Simulation summary

Crystal & Symmetry & Functional & Remark & ΔE_f [eV per atom] \\
\hline
Al3ZnNi2Y3 & P-62m & SevenNet-0 (machine-learned potential) & - & -0.54 \\
ZrIn2Cl6 & R-3 & r2SCAN+rVV10 & - & -1.68 \\
CsK5As2 & P3m1 & SCAN+rVV10 & - & -0.42 \\
AuScCd & P-62m & r²SCAN & - & -0.61 \\
TaV3Pt4 & Pmm2 & PET-OMat-S (machine-learned potential) & - & -0.46 \\
ZnSiSe & P3m1 & r²SCAN & - & 0.11 \\
hafnium molybdate & P-3m1 & PBEsol & doubtful: it includes the strain energy of another functional's geometry & -2.38 \\
SnTi4S7Se3 & P3m1 & r2SCAN+D3(BJ) & - & -1.28 \\